Simulation summary

| Compound | Space group | System | Theory | Remark | Result |
|---|---|---|---|---|---|
| β-SiC | - | Ta atom occupying a Si lattice site | DD-RSH-CAM | a further charge may be stable | most positive stable charge state 1 e; q_min (lowest stable charge state) 0.00 e |
| gaseous pentakis(dimethylamido)niobium (Nb(NMe2)5) | - | Nb atom (bonded to 5 N), isolated-molecule calculation | HSE06 ΔSCF on r2SCAN+rVV10 geometries | its lab check passed, but lacked some of these elements; less sure for a transition metal in a compound | Nb 3d5/2 XPS peak shift in binding energy, referenced to Nb with 5 bonded Cl neighbours in NbCl5 vapour -4.57 eV |
| amorphous In-Ga-Zn oxide (In:Ga:Zn = 2:2:1) | - | O atom (bonded to 2 In, 1 Ga and 1 Zn at 1.93 to 2.30 Å), defect-free, quenched sample 6 | HSE06 on r2SCAN geometries | such values missed their lab check; a learned potential made the glass | ¹⁷O quadrupolar coupling constant C_Q 2.16 MHz |
| Al | Fm-3m, cubic | N hopping between interstitial positions, P_NH3 = P_H2 = 1 bar, hypothetical dilute solution with compound formation suppressed | r2SCAN + harmonic transition-state theory | this method missed its lab check on diffusivities; beyond the dilute limit, so only a formal value | log₁₀[Φ/(atoms m⁻¹ s⁻¹)] at 100 °C 12.1; log₁₀[Φ/(atoms m⁻¹ s⁻¹)] at 400 °C 17.6; log₁₀[Φ/(atoms m⁻¹ s⁻¹)] at 800 °C 20.3 |
| a 5-layer stack of WS2 in AbA BaB AbA BaB AbA stacking | - | sites lettered from the bottom, anions in capitals | DFT-LDA | not checked against measurements | lattice constant (fixed at the monolayer value) 3.131 Å; electrostatic potential of the top vacuum region relative to the bottom one 0.0 mV; out-of-plane polarization P_2D (positive upward) 0.000 pC/m |
| a-InGaZnO4 (cooling rate 270 K/ps) | - | O atom (bonded to 2 In and 1 Ga; 3.62 Å from the defect) at an O vacancy holding one H (charge -1; as H on metal; the missing O was bonded to 2 In and 2 Ga; nearest metals Ga at 1.8 Å, Ga at 2.3 Å, In at 2.5 Å, Zn at 3.4 Å and In at 3.5 Å) | LAK on r2SCAN geometries | such values missed their lab check; a learned potential made the glass; the structure isn't a minimum in HSE06; it may ionize in a larger cell; metals trap two of the electrons, and in HSE06 such forms are almost never as stable as charge +1; includes a lasting rearrangement of the glass | ¹⁷O quadrupolar coupling constant C_Q 4.51 MHz |
| a-Si3N4 with an areal density of 4.3 per nm² for NH2 and 4.3 per nm² for NH | - | bis(2,4-dimethylpentadienyl)ruthenium adsorbed on a full inhibitor layer of acetic acid (bound by AcOH + NH2* → C2H3O2* + NH3; 4.3 per nm²), less one molecule per cell,, supercell area of 1.16 nm² | r2SCAN+rVV10 | not checked against measurements; one patch of a glass that a learned potential made; the slab has a lower form | ΔE_ads for the molecularly adsorbed state (negative = stable) -0.89 eV |
| the reaction Ru(EtCp)(dmpd)* → Ru(dmpd)* + (EtCp)* on Ru(0001) precovered with 0.6 (EtCp) per nm² | - | 1.59 nm² cell, dmpd: 2,4-dimethylpentadienyl | optB88-vdW//rev-vdW-DF2 | the same calculation in rev-vdW-DF2 missed its lab check on clean surfaces' barriers; DFT didn't follow the whole path; the saddle is mainly another motion than the bond's breaking; the clean surface's value is doubtful | transition-state energy relative to that on the clean surface, both referenced to the gas phase 0.33 eV |
| In2O3 in the amorphous phase | - | O atom (bonded to 4 In; 2.91 Å from the defect) at interstitial H (charge +1; as a hydroxyl; nearest metals In at 2.5 Å, In at 2.6 Å, In at 2.7 Å, In at 2.8 Å and In at 3.0 Å) | DFT (r2SCAN) | not checked against measurements; a learned potential made the glass; without the cell's charged background, about 0.2 eV higher per unit of positive charge; with the core hole its sign may differ | initial-state O 1s core-level binding energy shift relative to the O average in the defect-free film 0.54 eV; initial-state ΔBE(O 1s) vs. the same atom without the defect 0.02 eV |
| α-cristobalite SiO2(101) terminated by 4.9 non-geminal single silanol groups per nm² | - | reaction O-MoCl4* + SiH4 → O-MoHCl3* + SiH3Cl (ligand swap with a co-reactant; following O-H* + MoCl5 → O-MoCl4* + HCl; the grafted Mo is bonded to one O of the surface), surface supercell of 1.63 nm² | r2SCAN+rVV10 | - | Mo-H bond length of the newly formed bond in the product 1.66 Å |
| CHC* adlayer on Sc–Si-terminated ScSi(010) (axis lengths c < a < b) | - | A = 1.16 nm² | rev-vdW-DF2 | - | work function at a coverage of 6.9 per nm² 3.93 eV; average Bader charge per adsorbate at a coverage of 6.9 nm⁻² -0.92 e |
| amorphous multicomponent oxide with In, Ga and Zn cations in a mole ratio of 1:2:1 | - | Ga atom (with a share of the trapped electrons; neighbours O at 1.84, 1.84 and 1.89 Å; nearest metal In at 2.59 Å; 1.61 Å from the defect) at an O vacancy (charge 0; the missing O was bonded to 1 In, 1 Ga and 1 Zn; nearest metals Ga at 1.6 Å, Zn at 1.8 Å, In at 2.0 Å, Zn at 3.4 Å and Ga at 3.5 Å) | HSE06 ΔSCF on r2SCAN geometries | not checked against measurements; a learned potential made the glass | gallium 2p core-level binding energy minus its mean value in the film without defects -0.62 eV |